YSiBO5 in P3_1, #144
functional: r2SCAN
Ps: 4.2 μC/cm²
switching energy barrier ΔE (upper limit): 17.1 meV per atom
upper bound on the polar well depth: 17.1 meV per atom
upper bound on the ideal switching field: 104 MV/cm
nonpolar reference energy per atom above the polar state: 17.1 meV per atom

NaVO2F2 in P2_1, #4
functional: r2SCAN
Ps: 17.6 μC/cm²
switching energy barrier ΔE (upper limit): 1.1 meV per atom
upper bound on the polar well depth: 1.1 meV per atom
upper bound on the ideal switching field: 1.2 MV/cm
nonpolar reference energy per atom above the polar state: 1.1 meV per atom

CrW2TeO12 in P1, #1
functional: r2SCAN
Ps: 65.1 μC/cm²
switching energy barrier ΔE (upper limit): 84.1 meV per atom
upper bound on the polar well depth: 84.1 meV per atom
upper bound on the ideal switching field: 34.4 MV/cm
nonpolar reference energy per atom above the polar state: 84.1 meV per atom

LiNbO3-type NiTiO3
functional: r2SCAN+U
Ps: 103 μC/cm²
switching energy barrier ΔE (upper limit): 272 meV per atom
upper bound on the ideal switching field: 70.6 MV/cm
nonpolar reference energy per atom above the polar state: 272 meV per atom

KNa2CuO2 in I4mm, #107
functional: r2SCAN
Ps: 21.3 μC/cm²
switching energy barrier ΔE (upper limit): 6.9 meV per atom
upper bound on the polar well depth: 3.3 meV per atom
upper bound on the ideal switching field: 12.6 MV/cm
nonpolar reference energy per atom above the polar state: 3.3 meV per atom

BiFe2InO6 in R3, #146
functional: r2SCAN+U
Ps: 85.5 μC/cm²
switching energy barrier ΔE (upper limit): 61.8 meV per atom
upper bound on the polar well depth: 61.8 meV per atom
upper bound on the ideal switching field: 15.1 MV/cm
nonpolar reference energy per atom above the polar state: 61.8 meV per atom

CaMnF4 in P4/nbm, #125
functional: r2SCAN+U
Ps: 0.0 μC/cm²

YInSe2 in R3m, #160
functional: r2SCAN+rVV10
Ps: 3.9 μC/cm²
switching energy barrier ΔE (upper limit): 36.0 meV per atom
upper bound on the polar well depth: -20.3 meV per atom
nonpolar reference energy per atom above the polar state: -20.3 meV per atom

Ba2BiInS5 in Cmc2_1, #36
functional: r2SCAN+rVV10
Ps: 28.0 μC/cm²
switching energy barrier ΔE (upper limit): 117 meV per atom
upper bound on the polar well depth: 117 meV per atom
upper bound on the ideal switching field: 57.6 MV/cm
nonpolar reference energy per atom above the polar state: 117 meV per atom

CdZnSe2 in Pmn21
functional: r2SCAN+rVV10
Ps: 52.8 μC/cm²
switching energy barrier ΔE (upper limit): 139 meV per atom
upper bound on the polar well depth: 139 meV per atom
upper bound on the ideal switching field: 30.6 MV/cm
nonpolar reference energy per atom above the polar state: 139 meV per atom

La2ZnSnS5 in Cmc2_1, #36
functional: r2SCAN
Ps: 29.4 μC/cm²
switching energy barrier ΔE (upper limit): 57.8 meV per atom
upper bound on the polar well depth: 55.6 meV per atom
upper bound on the ideal switching field: 35.8 MV/cm
nonpolar reference energy per atom above the polar state: 55.6 meV per atom

(NO2)2(S3O10) in Cc, #9
functional: r2SCAN+rVV10
Ps: 1.8 μC/cm²
switching energy barrier ΔE (upper limit): 3.6 meV per atom
upper bound on the polar well depth: 3.6 meV per atom
upper bound on the ideal switching field: 39.5 MV/cm
nonpolar reference energy per atom above the polar state: 3.6 meV per atom

SrCa3Ti4O12 in Pm
functional: r2SCAN
Ps: 14.5 μC/cm²
switching energy barrier ΔE (upper limit): 16.0 meV per atom
upper bound on the polar well depth: 16.0 meV per atom
upper bound on the ideal switching field: 24.0 MV/cm
nonpolar reference energy per atom above the polar state: 16.0 meV per atom

Ca2AlCrO5 in Ima2, #46
functional: r2SCAN+U
Ps: 38.6 μC/cm²
switching energy barrier ΔE (upper limit): 102 meV per atom
upper bound on the polar well depth: 102 meV per atom
upper bound on the ideal switching field: 57.2 MV/cm
nonpolar reference energy per atom above the polar state: 102 meV per atom

Ni2InSbO6 in R3, #146
functional: r2SCAN+U
Ps: 82.2 μC/cm²
switching energy barrier ΔE (upper limit): 209 meV per atom
upper bound on the polar well depth: 67.7 meV per atom
upper bound on the ideal switching field: 120 MV/cm
nonpolar reference energy per atom above the polar state: 67.7 meV per atom

Zn3In2Se6 in R3, #146
functional: r2SCAN+rVV10
Ps: 55.9 μC/cm²
switching energy barrier ΔE (upper limit): 117 meV per atom
upper bound on the polar well depth: 117 meV per atom
upper bound on the ideal switching field: 29.4 MV/cm
nonpolar reference energy per atom above the polar state: 117 meV per atom

Mn2FeNbO6 in R3, #146
functional: r2SCAN+U
Ps: 83.1 μC/cm²
switching energy barrier ΔE (upper limit): 30.0 meV per atom
upper bound on the polar well depth: 30.0 meV per atom
upper bound on the ideal switching field: 13.5 MV/cm
nonpolar reference energy per atom above the polar state: 30.0 meV per atom

Gd3InO6 in Cmc2_1, #36
functional: r2SCAN
Ps: 27.1 μC/cm²
switching energy barrier ΔE (upper limit): 92.1 meV per atom
upper bound on the polar well depth: 92.1 meV per atom
upper bound on the ideal switching field: 107 MV/cm
nonpolar reference energy per atom above the polar state: 92.1 meV per atom

CuInS2 in Pna2_1, #33
functional: r2SCAN
Ps: 60.6 μC/cm²
switching energy barrier ΔE (upper limit): 151 meV per atom
upper bound on the polar well depth: 151 meV per atom
upper bound on the ideal switching field: 31.5 MV/cm
nonpolar reference energy per atom above the polar state: 151 meV per atom

MgMnGa2O6 in R3
functional: r2SCAN+U
Ps: 96.5 μC/cm²
switching energy barrier ΔE (upper limit): 160 meV per atom
upper bound on the polar well depth: 41.7 meV per atom
upper bound on the ideal switching field: 81.1 MV/cm
nonpolar reference energy per atom above the polar state: 41.7 meV per atom

chalcopyrite AgAlS2 in I-42d
functional: r2SCAN
Ps: 0.0 μC/cm²

Ca2MgP2 in Cmc21
functional: r2SCAN
Ps: 13.1 μC/cm²
switching energy barrier ΔE (upper limit): 88.0 meV per atom
upper bound on the polar well depth: 88.0 meV per atom
upper bound on the ideal switching field: 80.7 MV/cm
nonpolar reference energy per atom above the polar state: 88.0 meV per atom

Ba2BiAlS5 in Cmc2_1, #36
functional: r2SCAN+rVV10
Ps: 26.0 μC/cm²
switching energy barrier ΔE (upper limit): 197 meV per atom
upper bound on the polar well depth: 166 meV per atom
upper bound on the ideal switching field: 117 MV/cm
nonpolar reference energy per atom above the polar state: 166 meV per atom

ordered Sc0.125Al0.875N in Cm, #8
functional: r2SCAN
Ps: 128 μC/cm²
switching energy barrier ΔE (upper limit): 289 meV per atom
upper bound on the polar well depth: 122 meV per atom
upper bound on the ideal switching field: 128 MV/cm
nonpolar reference energy per atom above the polar state: 122 meV per atom

Ag3MnF7 in Cm, #8
functional: r2SCAN+U
Ps: 12.0 μC/cm²
switching energy barrier ΔE (upper limit): 13.3 meV per atom

Al2TiBr8 in Pnnm, #58
functional: r2SCAN+U+rVV10
Ps: 0.0 μC/cm²

CaIn2Si2O8 in P2_1/c, #14
functional: r2SCAN
Ps: 0.0 μC/cm²

4H-SnS2 in P63mc
functional: r2SCAN+rVV10
Ps: 0.0 μC/cm²
switching energy barrier ΔE (upper limit): 5.7 meV per atom
upper bound on the polar well depth: 5.7 meV per atom
nonpolar reference energy per atom above the polar state: 5.7 meV per atom

Sr2YFe2AlO7 in Ima2, #46
functional: r2SCAN+U
Ps: 10.0 μC/cm²
switching energy barrier ΔE (upper limit): 27.9 meV per atom

Sr3CaHf4O12 in Pm
functional: r2SCAN
Ps: 2.1 μC/cm²
switching energy barrier ΔE (upper limit): 23.7 meV per atom
upper bound on the polar well depth: 23.7 meV per atom
upper bound on the ideal switching field: 204 MV/cm
nonpolar reference energy per atom above the polar state: 23.7 meV per atom

GeO in Pca2_1, #29
functional: r2SCAN+rVV10
Ps: 80.9 μC/cm²
switching energy barrier ΔE (upper limit): 108 meV per atom
upper bound on the polar well depth: 108 meV per atom
upper bound on the ideal switching field: 21.9 MV/cm
nonpolar reference energy per atom above the polar state: 108 meV per atom

Ca3GeSe4 in Pmm2, #25
functional: r2SCAN+rVV10
Ps: 15.1 μC/cm²
switching energy barrier ΔE (upper limit): 10.0 meV per atom
upper bound on the polar well depth: 10.0 meV per atom
upper bound on the ideal switching field: 7.1 MV/cm
nonpolar reference energy per atom above the polar state: 10.0 meV per atom